Calculated properties

isolated system of one neutral bromine atom and one neutral krypton atom, lowest electronic state found, head-on collision, by centre-of-mass energy; scalar-relativistic Hartree-Fock (remark: not checked against measurements); r_min(E = 1000 eV): 0.621 Å; r_min(E = 3000 eV): 0.4353 Å
gaseous FeH(CO)3, name: tricarbonylhydridoiron; ωB97M-V//ωB97X-D3(BJ); change in cation energy upon geometry optimization from the neutral structure: -0.44 eV
amorphous Si₃N₄, surface groups: 4.3 NH₂/nm² + 4.3 NH/nm², bis(acetylacetonato)dioxomolybdenum adsorbed on a full inhibitor layer of acetylacetone (enol) (bound by Hacac + NH2* → C5H7O2* + NH3; 3.4 per nm²), less one molecule per cell,, 1.16 nm² cell; r2SCAN+rVV10 (remark: not checked against measurements; crowded by its periodic images; one patch of a glass that a learned potential made; the slab has a lower form); molecular ΔE_ads (negative for binding): -1.13 eV
gas-phase dissociative electron attachment e⁻ + AsMe2(NCO) → AsMe(NCO)⁻ + CH3; ωB97M-V//ωB97X-D3(BJ) (remark: not checked against measurements); thermodynamic threshold (T = 0 K): 1.37 eV
gaseous TiCp(OH), name: (cyclopentadienyl)(hydroxo)titanium; ωB97M-V without VV10//ωB97X-D3(BJ); μ_tot: 0.17 D
bond scission of adsorbed O₃ that gives O₂* and O* on nickel (111); r2SCAN+rVV10//rev-vdW-DF2 (remark: the same calculation in rev-vdW-DF2 missed its lab check; it probably has a faster way to split; no saddle, as the path falls straight to the products); apparent activation energy along the proposed path, relative to the reactant in the gas phase: -3.02 eV
MgO, S(O), in its lowest form at each charge; HSE06 hybrid DFT (remark: the supercell may bias an open shell's anisotropy; not checked against measurements); thermodynamic transition level ε(+2/+1) relative to the valence band maximum at a hydrostatic volumetric strain of -1.5%: 0.386 eV; thermodynamic transition level ε(+2/+1) relative to the valence band maximum at a hydrostatic volumetric strain of +1.5%: 0.539 eV; (+2/+1) transition level above the valence band maximum under -2% biaxial (001) in-plane strain, for the lowest-energy orientation: 0.309 eV; CTL (+2/+1) from the valence band edge at -1% strain, [110] uniaxial loading, most favourable orientation: 0.446 eV; CTL (+2/+1) from the valence band edge at +1% strain, [110] uniaxial loading, most favourable orientation: 0.517 eV
the reaction Ti(HN(CH3)2)(NH2)* → Ti(NH2)* + HN(CH3)2* on N/Ti-terminated TiN(100); harmonic transition-state theory on RPBE//rev-vdW-DF2; log10 kf(200 °C) in s⁻¹: 2.3; log10 kf(300 °C) in s⁻¹: 4.1; log10 kf(400 °C) in s⁻¹: 5.3; log10 of the reverse reaction rate per site in s⁻¹ at unit coverages and 300 °C: 9.3
homogeneous gas reaction MoO₂I₂ + HI → MoO(OH)I₃ (addition route); transition-state theory with Eckart tunneling on ωB97M-V//ωB97X-D3(BJ) (remark: not checked against measurements; part of the path wasn't followed, so the barrier may be higher; may be far slower at low pressure); log10 k at 100 °C (high-pressure limit, k in cm³ molecule⁻¹ s⁻¹): -22.7; log10 k at 200 °C (high-pressure limit, k in cm³ molecule⁻¹ s⁻¹): -20.9; log10 k at 300 °C (high-pressure limit, k in cm³ molecule⁻¹ s⁻¹): -19.7; log10 k at 400 °C (high-pressure limit, k in cm³ molecule⁻¹ s⁻¹): -18.8
hydrogenated amorphous silicon, with 10% H (modelled as H12Si108), reaction Si-Si + H2O → Si-OH + H-Si of one molecule with one Si-Si bond, lowest found in a search over such bonds; rev-vdW-DF2 on r2SCAN+rVV10 geometries (remark: barely checked against measurements; a learned potential made the glass; some cells of the glass have a lower form; probably about 0.2 eV too low, to judge by coupled cluster on molecules); E(TS) − E(free molecule) − E(empty glass): 0.71 eV
alpha-quartz SiO₂, Sc(Si), net spin 1 μB at charge 0 and 0 μB at charge -1; HISS; total mass-weighted distortion ΔQ (0/-1): 2.76 amu^½ Å; largest atom displacement on changing charge state, 0/-1: 0.24 Å
anatase TiO₂, Sc(Ti); HSE06 hybrid DFT (remark: less sure for a partly filled d or f shell; the host's gap is unsure; not checked against measurements); (+3/+2) triple donor level above the valence band: 0.89 eV; (+3/+2) triple donor level below the conduction band: 2.80 eV; (+2/-1) transition level above the valence band: 0.93 eV; (+2/-1) transition level below the conduction band: 2.75 eV
gaseous BH2(OH2)⁻, singlet, in loosely held pieces, anion of: aquadihydridoboron; ωB97X-D3(BJ); ZPVE: 0.934 eV; ω_min (harmonic): 122 1/cm; maximum harmonic vibrational wavenumber: 4061 1/cm
surface reaction Al(CH₃)₃(ads) + MoCl₄(ads) → Al(CH₃)₃Cl(ads) + MoCl₃(ads) on Mo(110); optB88-vdW//rev-vdW-DF2 (remark: this method puts whole depositions too far uphill; a pose with a barely broken bond is lower); surface reaction energy ΔE, each adsorbate in its own cell: 1.27 eV
polar Pca2₁ Hf₀.₅Zr₀.₅O₂ containing Cd on 9.38% of cation sites together with compensating O-site vacancies on 4.69% of O sites, stress-free, one quasi-random Zr15Hf14Cd3O61 cell, single domain, axis 1 the long one and 3 along the polarization as counted from fluorite; r2SCAN meta-GGA (remark: not checked against measurements; the polar phase is strongly distorted; a more distorted form of the stress-free polar phase is lower); piezoelectric coefficient e31: 0.02 C/m2; piezoelectric coefficient e32: -0.95 C/m2; piezoelectric coefficient e15: 0.70 C/m2; piezoelectric coefficient e24: 1.33 C/m2
HCl-treated Si(111) (starting termination of one H per top Si, uptake of 0.9 HCl per nm²), recoil ejection of Cl from the surface, kick along the outward normal to the Cl atom, which has 1 Cl-Si bond to the surface and lies 0.15 Å below the highest atom, 1.15 nm² cell at 0 K, one trajectory after a recoil of 4.902 eV; r2SCAN molecular dynamics; potential energy change at 10.28 fs: 0.92 eV; potential energy change at 22.81 fs: 2.10 eV; potential energy change at 38.21 fs: 3.08 eV; potential energy change at 55.81 fs: 3.74 eV; potential energy change at 80.01 fs: 4.07 eV
polar orthorhombic (Pca21) ZrO2 with Ge on 3.12% of the cation sites and uncompensated vacancies on 3.12% of the O sites, stress-free, one quasi-random Zr31GeO62 cell, uniform polarization reversal with the polar and spacer layers swapping roles; r2SCAN+rVV10; mean anion–cation relative displacement: 0.550 Å; Z* of an anion averaged over its travel: -2.06 e
gaseous PtOCl2, name: dichlorooxoplatinum; ωB97M-V//ωB97X-D3(BJ) (remark: not checked against measurements; a ground state's spin is unsure); adiabatic IE: 10.03 eV; vertical electron affinity (VEA): 3.66 eV; electron affinity (adiabatic): 3.89 eV
isolated system of one neutral lithium atom and one neutral krypton atom, lowest electronic state found, the interaction energy over the bare nuclei's repulsion; scalar-relativistic r2SCAN (remark: not checked against measurements); ratio of the interatomic potential to the unscreened nuclear Coulomb repulsion at 0.8 Å: 0.0359; ratio of the interatomic potential to the unscreened nuclear Coulomb repulsion at 0.9 Å: 0.0281; ratio of the interatomic potential to the unscreened nuclear Coulomb repulsion at 1 Å: 0.0221; ratio of the interatomic potential to the unscreened nuclear Coulomb repulsion at 1.1 Å: 0.0171; ratio of the interatomic potential to the unscreened nuclear Coulomb repulsion at 1.2 Å: 0.0131; ratio of the interatomic potential to the unscreened nuclear Coulomb repulsion at 1.3 Å: 0.00983
AlN(10-10), with one NH2 on each top Al and one H on each top N, reaction N-H* + AlMe2Cl → N-AlMeCl* + CH4 (first ligand exchange), 0.93 nm² cell; RPBE//r2SCAN+rVV10 (remark: not checked against measurements); adsorption energy prior to reaction, negative for binding: -0.53 eV; E(separated products) − E(separated reactants): -1.80 eV; energy of the separated products relative to the separated reactants, at the best site found: -1.65 eV; reaction energy ΔE, separated reactants → adsorbed products (before desorption): -1.74 eV; desorption energy E_des (gaseous product): -0.07 eV
clean silicon (001) 2×1 surface with one gallium atom just beneath the site, reaction SiH4(g) → SiH3* + H* (dissociative adsorption) at the two atoms of one dimer (bare Si and bare Si), 2.36 nm² cell; r2SCAN+rVV10 (remark: this method missed its lab check on barriers); Ea (relative to the adsorbed state): 0.27 eV; TS energy vs. separated reactants: -0.13 eV; activation energy for the back reaction: 2.11 eV
a-InGaZnO₄ (low density, 4.75 g/cc), O atom (neighbours Ga at 1.81 Å (which has 4 O), In at 2.12 Å (6 O), In at 2.15 Å (6 O); 1.58 Å from the defect) at an O vacancy (charge +2; the missing O was bonded to 3 In and 1 Ga; nearest metals In at 2.0 Å, Ga at 2.2 Å, In at 2.4 Å, In at 2.8 Å and Zn at 3.5 Å); r2SCAN ΔSCF (remark: not checked against measurements; a learned potential made the glass; without the cell's charged background, about 0.2 eV higher per unit of positive charge); O 1s BE shift vs. mean O BE of the defect-free film: -0.29 eV
Cl at the (101̄1)[12̄10] symmetric tilt grain boundary of hcp Ru, most stable interstitial site, one solute atom per 0.66 nm²; r2SCAN meta-GGA (remark: this method missed its lab check); segregation energy relative to a substitutional site in bulk Ru (negative = favorable segregation): 0.98 eV
a-Ga₂O₃, Ga atom (bonded to 5 O; 2.91 Å from the defect) (the lower in coupling of 2 such) at an O vacancy holding two H (charge 0; as two H on metals; the missing O was bonded to 3 Ga; nearest metals Ga at 1.6 Å, Ga at 1.8 Å, Ga at 2.7 Å, Ga at 2.8 Å and Ga at 3.4 Å); LAK on r2SCAN geometries (remark: such values missed their lab check; a learned potential made the glass); NQCC C_Q for Ga-71: -12.7 MHz
B2 NiAl, Cu(Ni); DFT (PBEsol) (remark: not checked against measurements); defect relaxation volume: 2.0 Å3; dE_f/dε for biaxial strain in the (001) plane, tension positive: -15 meV/%; dE_f/dε (uniaxial stress ∥ [100], tensile ε > 0): -5 meV/%
the gas-phase reaction CHCCHCCF2 → CHCCHCCF + F; optB88-vdW//PBE0-D3(BJ) (remark: not checked against measurements); enthalpy of reaction at 298 K: 467.6 kJ mol⁻¹
Al₂O₃-on-silicon system with (001) substrate orientation, Si atom (bonded to 1 H at 1.49 Å and 3 Si at 2.34 to 2.40 Å; 0.6 Å into the Si from the interface) in a stack; PBEsol ΔSCF on HSE06 geometries (remark: atoms' shifts narrowly missed their lab check; one small model of the interface; the frozen core made Si's shifts 12% too large in test molecules); Si 2p BE shift (reference: mean Si⁰ peak position inside the Si layer): 0.03 eV; Si 2p binding energy shift without final-state screening, measured from the average line inside the silicon: -0.16 eV; final-state screening component of the Si 2p XPS shift from the mean line in the bulk-like region of the Si: 0.19 eV
isolated Cu adatom on a monolayer of Pd grown pseudomorphically on Cu(111); r2SCAN+rVV10 (remark: the added element's arrangement is assumed); distance to the closest Pd atom at the transition state for the easiest surface hop: 2.40 Å; elevation above the unadsorbed surface's outermost atom at the activated state of the easiest hop: 2.12 Å; QTAIM (Bader) charge at the saddle point of the lowest-barrier hop: 0.21 e; size of the adatom's Hirshfeld spin moment at the activated state of the easiest hop: 0.00 Bohr magnetons
two-dimensional GeS monolayer with the SnS-type lattice, relaxed from a polar start; r2SCAN+rVV10 (remark: not checked against measurements); valence band maximum at the Γ point with respect to the top-surface vacuum level: -5.331 eV; conduction band minimum at Γ relative to the top vacuum level: -3.359 eV
aqueous oxidation of the Si-Si bond of SiH2-SiH2 in the ring SiH2(SiH2)3 (a cluster model of amorphous silicon) by H2O2, 3 further explicit waters, etchant at 1 mol/L, one-step oxidation; PBE0-D3(BJ)/SMD//B3LYP-D4 (remark: this method missed its lab check; the change with temperature is unreliable); log₁₀(k_TST/s⁻¹) per bond (80 °C, [etchant] = 1 M): -3.3
gas-phase reaction Al(iPr-amd)(C2H5)2 → Al(iPr-amd)(C2H5) + C2H5, iPr-amd: N,N'-diisopropylacetamidinate; ωB97M(2)//PBE0-D3(BJ) (remark: not checked against measurements); enthalpy of reaction at 298 K: 341.3 kJ mol⁻¹
Ta(NH₂)Br₃* → Ta(NH)Br₃* + H* on the N-terminated ε-TaN(101̄1) surface; harmonic transition-state theory on RPBE//rev-vdW-DF2; log10 kf(200 °C) in s⁻¹: 3.4; log10 kf(300 °C) in s⁻¹: 5.1; log10 kf(400 °C) in s⁻¹: 6.3; log10 of the reverse reaction rate per site in s⁻¹ at unit coverages and 300 °C: -3.6